crystal & space group & case & method & remark & result \\
\hline
Mn2CoSb & F-43m & - & vdW-DF-cx & - & density of states N(E) averaged over approximately E$_F$ ± 0.2 eV 0.808 states/eV per atom; average Fermi velocity 1.291 10⁵ m/s; spin polarization P close to the Fermi level 96.27 %; maximum local spin moment 2.909 μ_B \\
Mg$_6$AgGa & Fmmm & - & TASK & - & density of states N(E) averaged over approximately E$_F$ ± 0.4 eV 0.304 states/eV per atom \\
Co$_2$FeNi$_6$ & P$\bar{1}$ & - & SOGGA11 & - & calculated band-gap energy 0.0 eV \\
Pd6InSb & P-6m2 & Ga substituting for In, 1 in 6 & PET-OMAD-S (machine-learned potential) & - & substitution energy E$_{sub}$ -0.1 eV \\
LaCu$_2$Al$_3$ & P6/mmm & neutral missing La atom, supercell size: 72 atoms, reference: pure elements & SOGGA & doubtful: it includes the strain energy of another functional's geometry & E$_f$ 4.6 eV \\
HgAl2Te2Se2 & P1 & - & PET-OMAD-S (machine-learned potential) & - & volume per atom 29 Å³/atom \\
CoNi$_2$InSb(11$\bar{2}$0) slab & P$\bar{6}$m2 & 4.1 Å thick & HSE06 & doubtful: it includes the strain energy of another functional's geometry & specific surface energy 1.2 J m-2 \\
α-copper indium diselenide & - & Pt incorporated on the Cu sublattice, 1 in every 8 substituted & vdW-DF3-opt1 & - & calculated highest occupied to lowest unoccupied eigenvalue gap 0.000 eV \\